| formula | symmetry | theory | volume [Å³ per atom] |
|---|---|---|---|
| monoclinic BaNiHfS₃ | #11 | r2SCAN | 21.4 |
| Au8Zn2Al3 | Cmmm | r2SCAN | 17.6 |
| NiPtO3 | R-3 | r2SCAN+U | 10.6 |
| MgFe2Rh4Al | P4/mmm | r2SCAN | 13.6 |